First-principles data

| crystal | symmetry | method | result |
|---|---|---|---|
| Cu₂YSi₂(112) slab | I4/mmm, tetragonal | r2SCAN meta-GGA | specific surface energy 1.54 J m-2 |
| TiO₂(100) (P4₂/mnm)/cubic GeTe(100) heterojunction | - | r2SCAN+rVV10 with HSE06 band edges | valence band offset of TiO₂ with respect to GeTe -3.28 eV; conduction band offset of TiO₂ with respect to GeTe -0.185 eV |
| monolayer CdI₂ stacked on monolayer HfS₂ | - | HSE06 with r2SCAN's spin-orbit shift | theoretical bandgap of HfS₂ 2.01 eV; theoretical bandgap of CdI₂ 3.12 eV |
| R32 Ni3S2(10-11) on Fm-3m Li2O(111) | - | r2SCAN+rVV10 | shortest nearest-neighbor distance across the interface 2.08 Å; interface dipole (ID) 2.03 eV |